Computed values

PBEsol on HSE06 geometries run on Si, B–C complex (B_Si–C_i), charge 0, spin 1/2, about C2v symmetry, nucleus: Si with 1 B at 2.04 Å and 3 Si at 2.34 to 2.39 Å, 2.97 Å from the atom with the most spin, mean of 2 alike (remark: the isotropic part lacks core polarization) finished: isotropic ²⁹Si hyperfine coupling a = -116 MHz, axial ²⁹Si hyperfine coupling b (A∥ = a + 2b) = -6.51 MHz
r2SCAN with HSE06 band edges run on monoclinic HfO2 (P21/c), interstitial N (remark: a lower state may be missing; the host's gap may be too narrow) finished: transition level above valence band (+3/+2) = 0.81 eV, transition level below conduction band (+3/+2) = 4.88 eV, transition level above valence band (+2/+1) = 1.81 eV, transition level below conduction band (+2/+1) = 3.88 eV
r2SCAN+rVV10 run on polar orthorhombic (Pca21) ZrO2 with Y on 6.25% of the cation sites and Ta on 6.25% of the cation sites, (001) film at 0% biaxial strain, one quasi-random Zr28Y2Ta2O64 cell, uniform polarization reversal with oxygen crossing the cation planes, through Pbcm finished: mean travel of the anions relative to the cations = 0.703 Å, effective charge of an anion over its travel = -2.02 e
HSE06 hybrid DFT run on GaN, Fe interstitial defect, charge +2, spin 2, about Cs symmetry, nucleus: Ga with 4 N at 1.85 to 2.07 Å and 1 Fe at 2.40 Å, 2.4 Å from the atom with the most spin, mean of 2 alike (remark: the isotropic part lacks core polarization) finished: principal ⁶⁹Ga hyperfine value (smallest in size) = -18.1 MHz, principal ⁶⁹Ga hyperfine value (middle in size) = -20.7 MHz, principal ⁶⁹Ga hyperfine value (largest in size) = -21.2 MHz
r2SCAN-D4 on a saddle from the learned potential OrbMol-v2 run on gas-phase protolysis MoH2Cp2 + N2H4 → MoH(NH2NH)Cp2 + H2 (remark: not checked against measurements; DFT didn't confirm this saddle) finished: transition-state electronic energy relative to the separated reactants (singlet path, step 2 of 2) = 210.4 kJ/mol
r2SCAN+rVV10 run on SiMe3(OMe) adsorbed on bare β-Mo2N(001), intact molecule, surface coverage 0.69 nm^-2 (remark: this method missed its lab check; the surface is metastable, as it has a lower form) finished: adsorption energy (negative if bound) = -1.29 eV
ωB97M-V/SMD//B3LYP-D4 with no outer waters run on NH2OH binding to [Fe(NH2OH)2(H2O)4]³⁺ in water (giving [Fe(NH2OH)3(H2O)3]³⁺ + H2O), ligand, in any protonation state: hydroxylamine (remark: this method missed its lab check; the method's mean absolute error on like measurements is 8.1 log units) finished: log10 of the binding constant at 25 °C = 5.7, standard Gibbs energy of reaction at 25 °C = -32.6 kJ/mol
r2SCAN+rVV10 run on unsupported 6-cation-layer Hf0.5Zr0.5O2 (001) slab cleaved from the monoclinic P21/c phase, ordering: alternating Hf/Zr planes, surface substitution: O → NH, 1 per face per cell, cell area: 27 Å² (remark: not checked against measurements; sensitive to the arrangement of H) finished: mean cation Bader charge in cation layer 1 (counted from the face with the higher vacuum level) = 2.56 e, mean cation Bader charge in cation layer 2 (counted from the face with the higher vacuum level) = 2.66 e, mean cation Bader charge in cation layer 3 (counted from the face with the higher vacuum level) = 2.66 e, mean cation Bader charge in cation layer 4 (counted from the face with the higher vacuum level) = 2.66 e, mean cation Bader charge in cation layer 5 (counted from the face with the higher vacuum level) = 2.66 e, mean cation Bader charge in cation layer 6 (counted from the face with the higher vacuum level) = 2.55 e